First-principles data

harmonic transition-state theory on optB88-vdW//rev-vdW-DF2 run on reaction Rh(acac)(cod)* → Rh(cod)* + acac* on Rh(111) precovered with 4.5 C2H5 per nm², 1.57 nm² cell, acac: acetylacetonate, cod: 1,5-cyclooctadiene (remark: the same calculation in rev-vdW-DF2 missed its lab check on clean surfaces' barriers; the barrier may be too high, as the path starts above the reactants' lowest state; may be too fast, as any rise to the separated fragments isn't counted) finished: log10 k_fwd (s⁻¹) at 200 °C = -7.4, log10 k_fwd (s⁻¹) at 300 °C = -4.3, log10 k_fwd (s⁻¹) at 400 °C = -2.1, base-10 logarithm of the reaction probability per incident gas molecule at 300 °C, if not blocked by the layer = -13.5
harmonic transition-state theory on r2SCAN+rVV10//rev-vdW-DF2 run on dissociation of adsorbed Si(CH3)2(N(C(CH3)(NCH3))(CH3)) into adsorbed Me-amd and adsorbed Si(CH3)2 on Co(0001), Me-amd: N,N'-dimethylacetamidinate (remark: the same calculation in rev-vdW-DF2 missed its lab check on barriers) finished: log10 k_fwd (s⁻¹) at 200 °C = 9.3, log10 k_fwd (s⁻¹) at 300 °C = 9.9, log10 k_fwd (s⁻¹) at 400 °C = 10.4, 300 °C reverse rate constant per site at unit coverages, log10(k/s⁻¹) = 8.3
harmonic transition-state theory on r2SCAN+rVV10//rev-vdW-DF2 run on surface reaction CH3CHCH2_ads → CH3CHCH_ads + H_ads on C54-type TiSi2(131) terminated by both Si and Ti atoms (axis convention a < b < c) (remark: the same calculation in rev-vdW-DF2 missed its lab check on barriers) finished: log10 k_fwd (s⁻¹) at 200 °C = 5.4, log10 k_fwd (s⁻¹) at 300 °C = 6.7, log10 k_fwd (s⁻¹) at 400 °C = 7.7, 300 °C reverse rate constant per site at unit coverages, log10(k/s⁻¹) = 5.2, log10 γ at 300 °C, γ = reaction probability per gas-surface collision = -0.1
harmonic transition-state theory on rev-vdW-DF2 run on loss of one O atom from adsorbed HCOOH to the Ru(0001) surface, leaving CHOH* and O*, at a PF3 precoverage of 2.9 per nm², surface cell area 1.02 nm² (remark: this method missed its lab check on clean surfaces' barriers) finished: log10 k_fwd (s⁻¹) at 200 °C = 4.1, log10 k_fwd (s⁻¹) at 300 °C = 5.5, log10 k_fwd (s⁻¹) at 400 °C = 6.5
harmonic transition-state theory on optB88-vdW//rev-vdW-DF2 run on the reaction SiH3N(CH3)2* → SiH2N(CH3)2* + H* on Si-terminated tetragonal WSi2(112) precovered with 4.8 CH3 per nm², 1.24 nm² cell (remark: the same calculation in rev-vdW-DF2 missed its lab check on clean surfaces' barriers; the surface itself rearranges; may be too fast, as any rise to the separated fragments isn't counted) finished: log10 k_fwd (s⁻¹) at 200 °C = -4.3, log10 k_fwd (s⁻¹) at 300 °C = -1.7, log10 k_fwd (s⁻¹) at 400 °C = 0.1, base-10 logarithm of the reaction probability per incident gas molecule at 300 °C, if not blocked by the layer = -14.8
harmonic transition-state theory on r2SCAN+rVV10//rev-vdW-DF2 run on the reaction CH3Br* → CH3* + Br* on Mo/Si-terminated tetragonal MoSi2(110) (remark: the same calculation in rev-vdW-DF2 missed its lab check on barriers) finished: log10 k_fwd (s⁻¹) at 200 °C = 4.0, log10 k_fwd (s⁻¹) at 300 °C = 5.6, log10 k_fwd (s⁻¹) at 400 °C = 6.7, 300 °C reverse rate constant per site at unit coverages, log10(k/s⁻¹) = -4.4, log10 γ at 300 °C, γ = reaction probability per gas-surface collision = -2.4
harmonic transition-state theory on RPBE//rev-vdW-DF2 run on the reaction AlH(CH3)2I* → AlH(CH3)2* + I* on Al/Cu-terminated η2-CuAl(001) (axes b < c < a) finished: log10 k_fwd (s⁻¹) at 200 °C = 7.1, log10 k_fwd (s⁻¹) at 300 °C = 8.0, log10 k_fwd (s⁻¹) at 400 °C = 8.6, 300 °C reverse rate constant per site at unit coverages, log10(k/s⁻¹) = 8.3
harmonic transition-state theory on RPBE//rev-vdW-DF2 run on reaction AlH3(N(CH3)3)* → AlH2(N(CH3)3)* + H* on Al-terminated Al3Ti(110) precovered with 10.0 Cl per nm², surface cell area 1.4 nm² (remark: the surface itself rearranges; an adsorbed state may be short-lived; it may split as it lands; the layer has a lower arrangement that the search missed; the layer rearranges into a higher form than its reference, and a lower one may exist; may include a further rebuilding of the surface; no saddle, and the path may rise further; may be too fast, as any rise to the separated fragments isn't counted; the reactant is unbound in this method, so this means little) finished: log10 k_fwd (s⁻¹) at 200 °C = 7.4, log10 k_fwd (s⁻¹) at 300 °C = 8.4, log10 k_fwd (s⁻¹) at 400 °C = 9.1
harmonic transition-state theory on optB88-vdW//rev-vdW-DF2 run on CH3CCH2* → CH2CCH2* + H* on the Al-terminated NiAl(100) surface (remark: the same calculation in rev-vdW-DF2 missed its lab check on barriers) finished: log10 k_fwd (s⁻¹) at 200 °C = 3.3, log10 k_fwd (s⁻¹) at 300 °C = 4.9, log10 k_fwd (s⁻¹) at 400 °C = 6.1, 300 °C reverse rate constant per site at unit coverages, log10(k/s⁻¹) = 0.4
harmonic transition-state theory on RPBE//rev-vdW-DF2 run on the reaction HCOOH* → HCO* + OH* on Mo(110) precovered with 6.2 O per nm², 1.12 nm² cell (remark: the layer rearranges into a higher form than its reference, and a lower one may exist) finished: log10 k_fwd (s⁻¹) at 200 °C = 10.3, log10 k_fwd (s⁻¹) at 300 °C = 10.9, log10 k_fwd (s⁻¹) at 400 °C = 11.2, 300 °C reverse rate constant per site at unit coverages, log10(k/s⁻¹) = 0.3
harmonic transition-state theory on optB88-vdW//rev-vdW-DF2 run on surface reaction NH3_ad → NH2_ad + H_ad on Si-terminated NbSi2(10-12) in the presence of 5.9 coadsorbed N per nm², surface cell area 1.53 nm² (remark: the same calculation in rev-vdW-DF2 missed its lab check on clean surfaces' barriers; the surface itself rearranges; the layer rearranges into a lower form than its reference; an adsorbed state may be short-lived; the layer has a lower arrangement that the search missed; counts from the reactant's rearranged layer; the top may be too high, as its layer is in a higher form than the reactant's) finished: log10 k_fwd (s⁻¹) at 200 °C = 1.6, log10 k_fwd (s⁻¹) at 300 °C = 3.4, log10 k_fwd (s⁻¹) at 400 °C = 4.7
harmonic transition-state theory on RPBE//rev-vdW-DF2 run on CN* dissociation to C* and N* on Ni2Al3(10-11) terminated by Al finished: log10 k_fwd (s⁻¹) at 200 °C = -4.1, log10 k_fwd (s⁻¹) at 300 °C = -1.1, log10 k_fwd (s⁻¹) at 400 °C = 1.0, 300 °C reverse rate constant per site at unit coverages, log10(k/s⁻¹) = -17.0
harmonic transition-state theory on rev-vdW-DF2 run on surface reaction SiCl2F_ads → SiCl2_ads + F_ads on CoSi2(110), Co/Si termination (remark: this method missed its lab check on barriers) finished: log10 k_fwd (s⁻¹) at 200 °C = 7.8, log10 k_fwd (s⁻¹) at 300 °C = 8.6, log10 k_fwd (s⁻¹) at 400 °C = 9.2, 300 °C reverse rate constant per site at unit coverages, log10(k/s⁻¹) = 10.9
harmonic transition-state theory on r2SCAN+rVV10//rev-vdW-DF2 run on reaction Ti(N(CH3)2)2(NH)Cl* → Ti(N(CH3)2)2(HCl)N* on N/Ti-terminated TiN(100) (remark: the same calculation in rev-vdW-DF2 missed its lab check on barriers; probably too high; no saddle, and the path may rise further) finished: log10 k_fwd (s⁻¹) at 200 °C = -14.2, log10 k_fwd (s⁻¹) at 300 °C = -9.0, log10 k_fwd (s⁻¹) at 400 °C = -5.2
harmonic transition-state theory on RPBE//rev-vdW-DF2 run on the reaction Ir(MeCp)* → Ir* + (MeCp)* on Ir(100) finished: log10 k_fwd (s⁻¹) at 200 °C = -9.2, log10 k_fwd (s⁻¹) at 300 °C = -5.5, log10 k_fwd (s⁻¹) at 400 °C = -2.9, 300 °C reverse rate constant per site at unit coverages, log10(k/s⁻¹) = 0.0
harmonic transition-state theory on r2SCAN+rVV10//rev-vdW-DF2 run on reaction Ni(tmeda)(CH3)Cl* → Ni(tmeda)Cl* + CH3* on Ni(111), tmeda: tetramethylethylenediamine (remark: the same calculation in rev-vdW-DF2 missed its lab check on barriers; the barrier may be far too high, as the path may not begin at the reactant's lowest pose; the saddle is mainly another motion than the bond's breaking; further bonds break past the saddle) finished: log10 k_fwd (s⁻¹) at 200 °C = 3.6, log10 k_fwd (s⁻¹) at 300 °C = 5.1, log10 k_fwd (s⁻¹) at 400 °C = 6.2, 300 °C reverse rate constant per site at unit coverages, log10(k/s⁻¹) = -3.9